- Ga4P2AsSb (space group R3m, rhombohedral): PET-OMat-S (machine-learned potential) average volume per atom 24 Å^3/atom
- W3MoGe3Si5 (space group Cm, monoclinic), uniaxially strained by +1.6% along [001]: DFT (PBE) theoretical VBM–CBM gap 0.0 eV
- Nb3VO8 (space group Cmmm): DFT (PBEsol) (remark: not the ground state; doubtful) average volume per atom 11 Å^3/atom
- Mg3CTe (space group Pm-3m, cubic), +2.4% (001) biaxial strain: DFT (PBEsol) (remark: doubtful) average high-frequency dielectric constant 12.37
- La2FeTiO6 (space group P4/mmm, tetragonal), at a pressure of 6 GPa: DFT (PBE) volume change -3.291 %
- GaAlAsP (space group Pmm2), at 4.5 GPa: DFT (PBEsol) (remark: without LO-TO splitting) highest phonon wavenumber at q = 0 (without LO–TO splitting) 454 1/cm
- wurtzite manganese monoxide, FM state: AM05 magnetization M 2.5 μB per atom
- L10 PdMn (space group P4/mmm): LDA (VWN) (remark: not the ground state) theoretical VBM–CBM gap 0.0 eV